First-principles data

MoCo (P4/mmm), under biaxial strain of -1% in the (001) plane by PET-OMat-S (machine-learned potential) (remark: without LO-TO splitting) → maximum zone-center phonon frequency (no LO-TO splitting) 236 cm^-1
Al4NAs2Sb (I-4) by WC → calculated band-gap energy 0.00 eV
MoP4 (C2/c) by PET-MAD-S 1.6 (machine-learned potential) → average volume per atom 16.2 Å^3/atom
MgSbO2F (P2_1/m), +2% strain applied along the [001] axis by r2SCAN+rVV10+SOC → energy difference ΔE with respect to the unstrained lattice 1.431 meV/atom, σ (uniaxial, tension positive) 1.752 GPa